Calculated properties

[r2SCAN meta-GGA] MgCNi3 [Pm-3m] (remark: without LO-TO splitting): highest-frequency Γ mode without LO–TO splitting = 592 cm⁻¹
[GGA-PBEsol] ordered Al0.25Ga0.75N [P3m1, No. 156]: elastic constant C33 = 380.4 GPa, elastic constant C44 = 94.15 GPa, isotropic Poisson ratio (VRH) = 0.260, Vickers hardness (empirical model) = 16.54 GPa, longitudinal wave velocity of the polycrystalline aggregate = 7.883 km s⁻¹, v_t (polycrystal) = 4.487 km s⁻¹
[LAK] ordered Pt2Ge0.5Si0.5 [Pmn21, No. 31] (remark: doubtful: it includes the strain energy of another functional's geometry): E_f = -0.5 eV/atom
[r2SCAN+D3(BJ)] ordered ZrSnS2.5Se1.5 [Pm, No. 6]: E_f = -1.1 eV/atom
[DFT-LDA] InBAsSb [R3m, No. 160] (remark: doubtful: the gap is so narrow that the bands may be inverted): m_e* = 0.31 m₀
[MACE-MPA-0 (machine-learned potential)] Cu3AgCo [Imm2, No. 44], -0.5% uniaxial strain along [010]: cell volume per atom = 13 A^3/atom
[PET-OMat-S (machine-learned potential)] NbTa2C3 [C2/m, No. 12], +2.4% uniaxial strain along [001]: strain energy = 8.025 meV per atom, uniaxial stress (+ tensile, − compressive) = 9.573 GPa
[rigid-ion Morse (force field)] SnTiBa2O6 [Amm2, No. 38], -2% uniaxial strain along [001] (remark: doubtful): cell volume per atom = 13 A^3/atom
[HSE06 hybrid DFT] chalcopyrite cadmium tin arsenide: calculated minimum direct energy gap = 0.226 eV; vs experiment: band gap 0.26 eV (chalcopyrite)
[GGA-PBEsol] Ti2PbSrO6 [I-42m, No. 121] (remark: doubtful): hole eff. mass (directional harmonic avg.) = 1.032 m₀
[PET-OMat-S (machine-learned potential)] AlBP2 [P-4m2, No. 115]: E_f = -0.3 eV/atom
[GGA-PBE] Na2Pb2Cl3I3 [P-4m2]: hole eff. mass (directional harmonic avg.) = 0.655 m₀